DFT results

C₁₂H₈BrFO (Cc, no. 9) was studied in r2SCAN+rVV10, where its bandgap pressure coefficient α_P equals -106 meV/GPa, its calculated volume deformation potential of the band gap a_V equals 1.22 eV, its calculated dE_g^dir/d ln V equals 0.94 eV and its incompressibility K equals 11.5 GPa.